4H-silicon carbide, Al substituting for C, 4H structure, defect on C_h with net charge +1 and 2 unpaired electrons, carrier scattering not included, 1e20 defects per cm³, mean over crystal directions; HSE06 (partly with r²SCAN force constants) + T-matrix and Boltzmann transport (remark: the same calculation in r2SCAN missed its lab check on dopants that give free carriers; the defect's scattering is probably a little low; leaves out scattering by the defect's spin or reorientation; from a small supercell, whose images affect the defect strongly); phonon thermal conductivity at 300 K with defect-induced force-constant changes but no mass difference 181 W/(m·K)